First-principles data

Compound & Symmetry & Case & Method & Remark & ⁶⁹Ga nuclear quadrupole coupling eQV_zz/h [MHz] & Spin density integrated over the atom's Voronoi cell [electrons] \\
\hline
α-GaN & - & Beᵢ-P(N) pair, charge +1, spin 1/2, about Cs symmetry, nucleus: Ga with 3 N at 1.92 Å and 1 P at 2.24 Å, 4.3 Å from the atom with the most spin & DD-PBE0 on HSE06 geometries & this charge is never the stable one & 24.5 & 0.025 \\
beta-Ga₂O₃ & C2/m, #12 & Pb(Ga), charge 0, spin 1/2, on the Ga site with 6 O at a mean 2.00 Å, about Cs symmetry, nucleus: Ga with 4 O at 1.81 to 1.85 Å, 3.44 Å from the atom with the most spin, mean of 2 alike & r2SCAN on HSE06 geometries & this charge is never the stable one & 22.2 & 0.005 \\